DFT results

When Pd solute in cubic HfC in Fm-3m, No. 225 (chemical potentials bounded by the elemental phases or spontaneous vacancy formation, competing compounds not considered) is calculated with optB86b-vdW on r²SCAN geometries (remark: the same calculation in r2SCAN missed its lab check; this route is in doubt), the equilibrium activation energy of diffusion by Hf vacancies, from its most stable site (Hf-rich) is 13.86 eV and the equilibrium activation energy of diffusion by Hf vacancies, from its most stable site (C-rich) is 10.32 eV.